Calculated properties

hexagonal carborundum (SiC) (space group P6₃mc), lattice C atom given an initial recoil energy, 4H stacking, struck atom on one of the non-equivalent sites with 4 Si first neighbours, 0 K cell of 192 atoms, knock-on direction [0.59 -1 0.41 -0.04], tilted 34° from the vector to a bonded neighbour, C atom 3.0 Å ahead along the recoil line and 0.4 Å off it, individual trajectory with 29.7 eV initial kinetic energy; r²SCAN molecular dynamics; PE at 272.57 fs, referenced to the perfect lattice 17.54 eV